Computed values

Calculations on MgGa₂SnAs₄ (I4̄2m, #121) with r2SCAN, on the structure from HSEsol yield a high-frequency dielectric constant calculated with r2SCAN of 10.85.